Simulation summary

* MoW (space group Cmmm), (100) slab, t_film = 6.4 Å: PBE WF 3.99 eV
* GeAsSe, neutral As vacancy in a sheet, 24-atom cell: PBE (remark: doubtful) WF 4.70 eV
* ReMgN2 (space group P6_3/mmc), (11-20) slab, t_film = 7.2 Å: PBEsol WF 4.25 eV
* BaPd2SbBi (space group Pmm2), (010) surface, 17.1 Å film: r2SCAN WF 3.79 eV
* VS2 (space group P-3m1), freestanding sheet, 2L: r2SCAN WF 5.62 eV
* AlB2N2P (space group Imm2), (100) slab, t_film = 7.7 Å: PBEsol WF 4.51 eV
* Mo3Nb2 (space group I4/mmm), (110) slab, t_film = 9.0 Å: r2SCAN WF 4.44 eV
* MoMnO4 (space group P2/c), (001) slab, t_film = 4.7 Å: LDA (remark: not the ground state) WF 5.36 eV
* Al2Cu2Pt, (001)-oriented film, approximately 13 Å in thickness, {110}-oriented with respect to the parent tetragonal axes: PBE WF 3.79 eV
* Pd, (110)-oriented film, approximately 8 Å thick: optB88-vdW WF 4.95 eV
* VTl2CS (space group P-6m2), (11-20) slab, t_film = 6.8 Å: PW91 (remark: doubtful) WF 3.20 eV
* Ga2Nb3 (space group P4/mbm), (100) slab, t_film = 3.5 Å: PBE WF 4.21 eV
* anti-ThCr2Si2-type BiLa2O2, (101) slab, t_film = 11.6 Å: PBEsol WF 1.73 eV
* Pt2SSe2Te (space group P3m1), sheet, 3 layers: vdW-DF-cx (remark: doubtful) WF 4.87 eV
* VWCo2Si2 (space group Pmc21), (010) surface, 20.4 Å film: PBEsol WF 4.48 eV
* NbTiN2 (space group P3m1), (11-20) slab, t_film = 9.6 Å: PBE WF 3.46 eV
* Al3Rh (space group P4/mmm), (110) slab, t_film = 4.0 Å: r2SCAN WF 4.50 eV
* Pd3Pt2 (space group C2/m), (100) slab, t_film = 12.1 Å: PBE WF 5.11 eV
* L12 PtFe3, (111) slab, t_film = 4.3 Å: PBE WF 4.76 eV
* Al5Cu3Ir (space group Imm2), (010) slab, t_film = 13.0 Å: PBE WF 4.34 eV
* ZnTa2S4 (space group P-3m1), freestanding sheet, 2L: r2SCAN (remark: doubtful) WF 5.26 eV
* clinocervantite (SbO2), (001) slab, t_film = 9.1 Å: PBE+D3(BJ) WF 5.34 eV
* WC-type NbN (space group P-6m2), (11-20) surface, 8.8 Å film: PBE WF 3.63 eV; vs experiment: NbN (phase not stated): work function 3.92 eV
* TiHfN (space group Cmmm), (010) slab, t_film = 11.2 Å: r2SCAN WF 3.59 eV